DFT results

## Ag1 I1 In2 Po3 (Cm)
r²SCAN+rVV10 results
silver electric field gradient (Vzz): -4.38 ×10²¹ V/m²
Ag quadrupolar asymmetry parameter ηQ: 0.06
iodine electric field gradient (Vzz): 45.2 ×10²¹ V/m²
I quadrupolar asymmetry parameter ηQ: 0.64
size of the I NMR quadrupolar coupling CQ: 751 MHz
highest nuclear quadrupole resonance frequency of iodine: 211 MHz

## Rh2 Zr1 (Pnma)
DFT (r2SCAN) results
zirconium electric field gradient (Vzz): 1.04 ×10²¹ V/m²
Zr quadrupolar asymmetry parameter ηQ: 0.17
size of the Zr NMR quadrupolar coupling CQ: 4.42 MHz
highest nuclear quadrupole resonance frequency of zirconium: 1.32 MHz

## Hf3 Mn8 Nb1 (P3m1)
DFT (r2SCAN) results
niobium electric field gradient (Vzz): -2.19 ×10²¹ V/m²
Nb quadrupolar asymmetry parameter ηQ: 0.11
size of the Nb NMR quadrupolar coupling CQ: 16.9 MHz
highest nuclear quadrupole resonance frequency of niobium: 2.82 MHz

## CsHgBr2F (P21/m)
r²SCAN+rVV10 results
cesium electric field gradient (Vzz): 6.58 ×10²¹ V/m²
Cs quadrupolar asymmetry parameter ηQ: 0.65
size of the Cs NMR quadrupolar coupling CQ: 0.546 MHz
highest nuclear quadrupole resonance frequency of cesium: 0.112 MHz
fluorine electric field gradient (Vzz): 12.0 ×10²¹ V/m²
F quadrupolar asymmetry parameter ηQ: 0.11

## Tl3PaPu3S8 (R-3m)
r²SCAN+rVV10 results
thallium electric field gradient (Vzz): -6.13 ×10²¹ V/m²
Tl quadrupolar asymmetry parameter ηQ: 0.26

## Hf1 Te2 (P63mc)
r²SCAN+rVV10 results
hafnium electric field gradient (Vzz): -10.1 ×10²¹ V/m²
Hf quadrupolar asymmetry parameter ηQ: 0.00
size of the Hf NMR quadrupolar coupling CQ: 819 MHz
highest nuclear quadrupole resonance frequency of hafnium: 176 MHz

## C2 Nb1 Zr1 (P4/mmm)
DFT (r2SCAN) results
zirconium electric field gradient (Vzz): 0.91 ×10²¹ V/m²
Zr quadrupolar asymmetry parameter ηQ: 0.00
size of the Zr NMR quadrupolar coupling CQ: 3.88 MHz
highest nuclear quadrupole resonance frequency of zirconium: 1.16 MHz
niobium electric field gradient (Vzz): -3.39 ×10²¹ V/m²
Nb quadrupolar asymmetry parameter ηQ: 0.00

## Bi3 Sb1 Se8 Tl4 (R-3m)
r²SCAN+rVV10 results
bismuth electric field gradient (Vzz): -0.44 ×10²¹ V/m²
Bi quadrupolar asymmetry parameter ηQ: 0.19
size of the Bi NMR quadrupolar coupling CQ: 4.52 MHz
highest nuclear quadrupole resonance frequency of bismuth: 0.751 MHz
antimony electric field gradient (Vzz): -0.39 ×10²¹ V/m²
Sb quadrupolar asymmetry parameter ηQ: 0.00

## Ir1 K2 La2 O7 (R-3c)
DFT (r2SCAN) results
potassium electric field gradient (Vzz): -3.76 ×10²¹ V/m²
K quadrupolar asymmetry parameter ηQ: 0.00
size of the K NMR quadrupolar coupling CQ: 5.48 MHz
highest nuclear quadrupole resonance frequency of potassium: 2.74 MHz
lanthanum electric field gradient (Vzz): -14.2 ×10²¹ V/m²
La quadrupolar asymmetry parameter ηQ: 0.03

## Ca1 Ge1 Mg3 N4 (Cm)
DFT (r2SCAN) results
calcium electric field gradient (Vzz): 5.67 ×10²¹ V/m²
Ca quadrupolar asymmetry parameter ηQ: 0.18
size of the Ca NMR quadrupolar coupling CQ: 5.60 MHz
highest nuclear quadrupole resonance frequency of calcium: 1.20 MHz
germanium electric field gradient (Vzz): -6.08 ×10²¹ V/m²
Ge quadrupolar asymmetry parameter ηQ: 0.21

## Li6MoN4 (P42/nmc)
DFT (r2SCAN) results
molybdenum electric field gradient (Vzz): 9.46 ×10²¹ V/m²
Mo quadrupolar asymmetry parameter ηQ: 0.00
size of the Mo NMR quadrupolar coupling CQ: 5.03 MHz
highest nuclear quadrupole resonance frequency of molybdenum: 1.51 MHz
nitrogen electric field gradient (Vzz): 1.31 ×10²¹ V/m²
N quadrupolar asymmetry parameter ηQ: 0.91

## Bi1 Li2 Te4 Y1 (P2/m)
r²SCAN+rVV10 results
yttrium electric field gradient (Vzz): 0.46 ×10²¹ V/m²
Y quadrupolar asymmetry parameter ηQ: 0.94
bismuth electric field gradient (Vzz): 5.73 ×10²¹ V/m²
Bi quadrupolar asymmetry parameter ηQ: 0.13
size of the Bi NMR quadrupolar coupling CQ: 58.4 MHz
highest nuclear quadrupole resonance frequency of bismuth: 9.72 MHz

## La2 O4 Pd1 (P4/ncc)
DFT (r2SCAN) results
lanthanum electric field gradient (Vzz): -24.1 ×10²¹ V/m²
La quadrupolar asymmetry parameter ηQ: 0.79
size of the La NMR quadrupolar coupling CQ: 120 MHz
highest nuclear quadrupole resonance frequency of lanthanum: 24.1 MHz
oxygen electric field gradient (Vzz): 9.60 ×10²¹ V/m²
O quadrupolar asymmetry parameter ηQ: 0.09

## Cs2 P2 Se6 (Immm)
r²SCAN+rVV10 results
cesium electric field gradient (Vzz): 4.73 ×10²¹ V/m²
Cs quadrupolar asymmetry parameter ηQ: 0.50
size of the Cs NMR quadrupolar coupling CQ: 0.392 MHz
highest nuclear quadrupole resonance frequency of cesium: 0.082 MHz
phosphorus electric field gradient (Vzz): -3.84 ×10²¹ V/m²
P quadrupolar asymmetry parameter ηQ: 0.41

## Al2 Cu1 Zr6 (P-62m)
DFT (r2SCAN) results
copper electric field gradient (Vzz): 6.88 ×10²¹ V/m²
Cu quadrupolar asymmetry parameter ηQ: 0.00
size of the Cu NMR quadrupolar coupling CQ: 36.6 MHz
highest nuclear quadrupole resonance frequency of copper: 18.3 MHz
aluminum electric field gradient (Vzz): 3.18 ×10²¹ V/m²
Al quadrupolar asymmetry parameter ηQ: 0.00

## LaAg5Al2 (Immm)
DFT (r2SCAN) results
lanthanum electric field gradient (Vzz): -9.52 ×10²¹ V/m²
La quadrupolar asymmetry parameter ηQ: 0.27
size of the La NMR quadrupolar coupling CQ: 47.4 MHz
highest nuclear quadrupole resonance frequency of lanthanum: 10.1 MHz
aluminum electric field gradient (Vzz): -1.53 ×10²¹ V/m²
Al quadrupolar asymmetry parameter ηQ: 0.76